First-principles data

At the a mean-field microkinetic model on optB88-vdW//rev-vdW-DF2 (worse than guessing on published processes) level, thermal atomic layer deposition of molybdenum on Mo(110) from Mo(η3-allyl)Cp(CO)2 with (CH3)2NNH2 as the co-reactant (doses: 10 Pa for 2 s then 100 Pa for 10 s, with 5 s purges) (remark: this model missed its lab check; the precursor already loosens a ligand as it lands; the model has no sink for the precursor's carbon, so any that stays limits growth; no growth of Mo, with solid C favoured; that may be false, as this functional puts deposition too far uphill) shows a net GPC (Mo, 100 °C) of 0.00 atoms/nm², a net GPC (Mo, 200 °C) of 0.00 atoms/nm², a net GPC (Mo, 300 °C) of 0.00 atoms/nm² and a net GPC (Mo, 400 °C) of 0.00 atoms/nm².